First-principles data

compound & space group & theory & calculated smallest direct band-gap energy E$_{g}$,dir [eV] & calculated E$_{g}$^SOC [eV] \\
\hline
BiO$_{6}$SbV & C2/c & hybrid DFT (HSE06) & 2.26 & 2.16 \\